Computed values

Within r2SCAN + SOC, LiAg$_{2}$YBr$_{6}$ in R$\bar{3}$, no. 148 is found to have a VB spin splitting of 0.00 meV, a valence-band spin-splitting constant of 0.00 eV Å, a spin splitting of the conduction band of 0.00 meV and a k-linear conduction-band spin-splitting coefficient of 0.00 eV Å.
Within r2SCAN + SOC, CaHI in P4/nmm, no. 129 is found to have a VB spin splitting of 0.00 meV, a valence-band spin-splitting constant of 0.00 eV Å, a spin splitting of the conduction band of 0.00 meV and a k-linear conduction-band spin-splitting coefficient of 0.00 eV Å.
Within r2SCAN + SOC, BaSrMgF$_{6}$ in P$\bar{3}$1c, no. 163 is found to have a VB spin splitting of 0.00 meV, a valence-band spin-splitting constant of 0.00 eV Å, a spin splitting of the conduction band of 0.00 meV and a k-linear conduction-band spin-splitting coefficient of 0.00 eV Å.
Zn$_{2}$Sc$_{2}$O$_{5}$ in R3m, no. 160 was studied in r2SCAN + SOC, where its VB spin splitting equals 0.00 meV and its spin splitting of the conduction band equals 15 meV.
Within r2SCAN + SOC, delafossite CuGaO2 in R-3m is found to have a VB spin splitting of 0.00 meV, a valence-band spin-splitting constant of 0.00 eV Å, a spin splitting of the conduction band of 0.00 meV and a k-linear conduction-band spin-splitting coefficient of 0.00 eV Å.
RbLaF$_{4}$ in Pnma, no. 62 was studied in r2SCAN + SOC, where its VB spin splitting equals 0.00 meV, its valence-band spin-splitting constant equals 0.00 eV Å, its spin splitting of the conduction band equals 0.00 meV and its k-linear conduction-band spin-splitting coefficient equals 0.00 eV Å.
CaICl in C2/m, no. 12 was studied in r2SCAN + SOC, where its VB spin splitting equals 0.00 meV, its valence-band spin-splitting constant equals 0.00 eV Å, its spin splitting of the conduction band equals 0.00 meV and its k-linear conduction-band spin-splitting coefficient equals 0.00 eV Å.
Within r2SCAN + SOC, NaLiPbBr$_{4}$ in Imma, no. 74 is found to have a VB spin splitting of 0.00 meV, a valence-band spin-splitting constant of 0.00 eV Å, a spin splitting of the conduction band of 0.00 meV and a k-linear conduction-band spin-splitting coefficient of 0.00 eV Å.
Cs$_{2}$AuTaS$_{4}$ in Fddd, no. 70 was studied in r2SCAN + SOC, where its VB spin splitting equals 0.00 meV, its valence-band spin-splitting constant equals 0.00 eV Å, its spin splitting of the conduction band equals 0.00 meV and its k-linear conduction-band spin-splitting coefficient equals 0.00 eV Å.
Within r2SCAN + SOC, C$_{12}$H$_{16}$ClN$_{3}$O$_{2}$S in P$\bar{1}$, no. 2 is found to have a VB spin splitting of 0.00 meV, a valence-band spin-splitting constant of 0.00 eV Å, a spin splitting of the conduction band of 0.00 meV and a k-linear conduction-band spin-splitting coefficient of 0.00 eV Å.
Within r2SCAN + SOC, CaGe3Br8 in R-3m is found to have a VB spin splitting of 0.00 meV, a valence-band spin-splitting constant of 0.00 eV Å, a spin splitting of the conduction band of 0.00 meV and a k-linear conduction-band spin-splitting coefficient of 0.00 eV Å.
C$_{4}$H$_{12}$F$_{6}$N$_{10}$Si in P$\bar{1}$, no. 2 was studied in r2SCAN + SOC, where its VB spin splitting equals 0.00 meV, its valence-band spin-splitting constant equals 0.00 eV Å, its spin splitting of the conduction band equals 0.00 meV and its k-linear conduction-band spin-splitting coefficient equals 0.00 eV Å.
PdGa$_{2}$I$_{8}$ in C2/m, no. 12 was studied in r2SCAN + SOC, where its VB spin splitting equals 0.00 meV, its valence-band spin-splitting constant equals 0.00 eV Å, its spin splitting of the conduction band equals 0.00 meV and its k-linear conduction-band spin-splitting coefficient equals 0.00 eV Å.
Within r2SCAN + SOC, BaCuAs in I41md is found to have a VB spin splitting of 1 meV, a spin splitting of the conduction band of 0.00 meV and a k-linear conduction-band spin-splitting coefficient of 0.16 eV Å.
Within r2SCAN + SOC, solongoite Ca$_{2}$[B$_{3}$O$_{4}$(OH)$_{4}$]Cl is found to have a VB spin splitting of 0.00 meV, a valence-band spin-splitting constant of 0.00 eV Å, a spin splitting of the conduction band of 0.00 meV and a k-linear conduction-band spin-splitting coefficient of 0.00 eV Å.
C$_{14}$H$_{12}$Br$_{2}$O$_{6}$Zn in C2/c, no. 15 was studied in r2SCAN + SOC, where its VB spin splitting equals 0.00 meV, its valence-band spin-splitting constant equals 0.00 eV Å, its spin splitting of the conduction band equals 0.00 meV and its k-linear conduction-band spin-splitting coefficient equals 0.00 eV Å.